{"compound": "monoclinic hafnium(IV) oxide", "system": "F_O-Y_Hf, charge -1, spin 1/2, on the O site with 3 Hf at a mean 2.08 Å, about C1 symmetry, nucleus: Hf with 7 O at 2.04 to 2.24 Å, 3.53 Å from the atom with the most spin", "method": "PBEsol on HSE06 geometries", "site spin magnetisation (Voronoi-cell integration) [electrons]": 0.015}